ZrTi7N8 [P2/m], uniaxially strained by +2.4% along [001]
functional: DFT (PBEsol)
V/N: 10 A^3/atom